cadmium telluride (CdTe) (R3m, no. 160) by hybrid DFT (HSE06) => net spin moment 0.00 μB/atom